DFT results

Formula	Symmetry	Method	Calculated energy band gap [eV]
TlPuH2Br8	P-1	HSE06	1.05